First-principles data

GGA-PBEsol predicts that tetragonal ordered Sn0.1Ge0.3Si0.6 (I-4m2) (under uniaxial strain of -1% in the [110] direction) has a calculated VBM–CBM gap of 0.16 eV.